DFT results

tantalum replacing one molybdenum atom 2.4 Å beneath the silicon-terminated (10-11) face of hexagonal MoSi2 by rev-vdW-DF2 => r(Ta–nearest Mo) 3.12 Å